First-principles data

Calculations on Cd vacancy in CdZn7Se8 (F-43m) with r2SCAN with HSE06 band edges (remark: further charges may be stable) yield a photoluminescence linewidth at room temperature for recombination of a conduction-band electron with the defect in charge state -1 of 0.33 eV.